Calculations on B2 Be3 Mo2 [#12] with r2SCAN yield a work of adhesion to sapphire(0001) by r2SCAN of 1.86 J/m² and a wetting ratio with sapphire(0001) by r2SCAN of 0.40.
With r2SCAN+rVV10 with HSE06 band edges, we obtain for a SiTe$_2$ (10$\bar{1}$0)/KH (100) stack (remark: this method failed a lab check: a barrier's change between two metals on one substrate) an electron barrier of 3.77 eV and a hole barrier of 0.739 eV.
With r2SCAN+rVV10, we obtain for Sr$_2$Ta$_2$O$_7$ (010) with an IrO$_2$ (100) overlayer (remark: this method failed a lab check: work of separation) a work of separation of 0.754 J/m².
With an optimally tuned hybrid (PBE-based), we obtain for rutile germanium oxide [#136] a tuned share of exact exchange at short range of 26.7 % and a spread of the Wannier function that it's tuned on of 0.78 Å².
With r2SCAN+DMFT at 600 K with a fixed double counting, paramagnetic, we obtain for Al1 Co4 Fe5 [#123] (double counting: fixed, kelvin: 600) a paramagnet's gap by DMFT of 0.0 eV, a paramagnet's largest lasting local moment along one axis by DMFT of 2.42 μB and a largest instantaneous local moment along one axis by DMFT of 2.68 μB.
Calculations on Sc$_2$Si$_2$O$_7$ (111) (thortveitite structure) covered by W (110) with r2SCAN+rVV10 yield a spacing of 1.94 Å.
With r2SCAN+rVV10, we obtain for Fm-3m YN(100) on P4/nmm SnO(001) a work of separation of 0.411 J/m², a shortest distance across of 3.56 Å and an interface dipole of -0.522 eV.
With r2SCAN+rVV10 with HSE06 band edges, we obtain for a Pt$_3$Te$_4$ (0001)/CaO$_2$H$_2$ (0001) stack (remark: this method failed a lab check: a barrier's change between two metals on one substrate) an electron barrier of 4.79 eV and a hole barrier of 1.35 eV.